Computed values

| formula | space group | case | theory | remark | result | lab value |
|---|---|---|---|---|---|---|
| Nb2W2Mo | I4/mmm | - | SevenNet-0 (machine-learned potential) | - | G<sub>VRH</sub> 33.32 GPa; Young's modulus E in the Hill approximation 95.60 GPa; elastic tensor component C<sub>11</sub> 298.4 GPa; elastic tensor component C<sub>12</sub> 229.9 GPa; elastic tensor component C<sub>13</sub> 213.8 GPa; elastic tensor component C<sub>33</sub> 290.5 GPa | - |
| SnZr<sub>2</sub>Hf<sub>2</sub>S<sub>10</sub> | P-3m1 | neutral zirconium-on-hafnium antisite defect, 45-atom cell | DFT-LDA | - | computed HOMO-LUMO energy gap ΔE<sub>HL</sub> 0.604 eV | - |
| PtZnAs<sub>2</sub>(11-20) slab | R3m | 8.2 Å film | SevenNet-l3i5 (machine-learned potential) | - | specific surface energy 0.02 J m-2 | - |
| W<sub>2</sub>TaN<sub>3</sub> | Amm2 | substitutional carbon on the nitrogen site (next to 6 W), under -1.5% of biaxial strain in the (100) plane ({0001} on the underlying hexagonal axes), 6.67% C | DFT (PBE) | - | density of states within about 0.4 eV of the Fermi energy 0.393 states/eV per atom | - |
| AgY | Pm-3m | - | r2SCAN meta-GGA | - | a 3.628 Å; mass per unit volume 6.845 g cm⁻³; mean NN distance 3.142 Å; shortest interatomic distance 3.142 Å | a = 3.62 Å (CsCl type, 298 K) |
| Sn2PbSi | P21/m | Sb substituting for Pb, 1 in 8 | DFT-LDA | - | density of states within about 0.4 eV of the Fermi energy 0.155 states/eV per atom | - |
| WSSe | P3m1 | As substituting for S (site 3 of 4), 1 in 12 | DFT-LDA | doubtful: it includes the strain energy of another functional's geometry | ΔE<sub>sub</sub> 2.03 eV | - |
| rutile-type ZrO2 | P42/mnm | (001) surface, 8.1 Å film | DFT-LDA | - | E<sub>vac</sub> − E<sub>VBM</sub> 5.50 eV | - |